{"compound": "Sr2NiScPO3", "space_group": "No. 129", "system": "(110) face, terminated by half a plane of NiO2, with Sr2ScPO beneath", "method": "r²SCAN", "work function φ [eV]": 3.96}